DFT results

Sr2GeSi (Amm2) by r2SCAN+rVV10 -> G 33 GPa, E-modulus 81 GPa